An interstitial gold atom in normal spinel Al₂MgO₄ was studied in HSE, where its nearest-neighbour distance d_NN of Au (neighbour: O), charge +5 equals 1.94 Å, its nearest-neighbour distance d_NN of Au (neighbour: O), charge +4 equals 1.97 Å, its nearest-neighbour distance d_NN of Au (neighbour: O), charge +3 equals 1.85 Å, its nearest-neighbour distance d_NN of Au (neighbour: O), charge +2 equals 1.86 Å, its nearest-neighbour distance d_NN of Au (neighbour: O), charge +1 equals 1.88 Å and its nearest-neighbour distance d_NN of Au (neighbour: O), charge -1 equals 2.23 Å.